DFT results

Crystal  Space group  Functional  Remark  Hole effective mass mh* harmonically averaged over directions [m_e]
trigonal SrCoO6I  #149  r2SCAN+rVV10  doubtful  6.530
monoclinic K2GaYO4  #10  HISS+SOC  doubtful  1.126